r2SCAN+D3(BJ) run on trigonal Mg2SeI2 in P-3m1, free-standing 2D crystal, 1 ML finished: cleavage energy Ecl = 0.22 J/m2